First-principles data

GaGe (F-43m), on the lattice of SnGe
functional: DFT (PBEsol)
stiffness matrix element C44: 11.54 GPa

HgZnSe2 (P63mc)
functional: MACE-MPA-0+D3(BJ) (machine-learned potential)
stiffness matrix element C44: 12.47 GPa
Hill-averaged Poisson ratio: 0.371
isotropic aggregate V<sub>P</sub>: 3.287 km s⁻¹
polycrystalline transverse sound velocity: 1.488 km s⁻¹
θ<sub>D</sub> from the mean sound velocity: 168.7 K

ordered In<sub>0.125</sub>Ga<sub>0.875</sub>Sb (P3m1)
functional: PET-MAD-S 1.6+D3(BJ) (machine-learned potential)
stiffness matrix element C44: 23.13 GPa
Hill-averaged Poisson ratio: 0.259
calculated Vickers hardness (empirical relation): 4.341 GPa
isotropic aggregate V<sub>P</sub>: 3.967 km s⁻¹
polycrystalline transverse sound velocity: 2.263 km s⁻¹
θ<sub>D</sub> from the mean sound velocity: 243.3 K

GaYN2 (P-4m2)
functional: PET-OMat-S (machine-learned potential)
stiffness matrix element C44: 24.60 GPa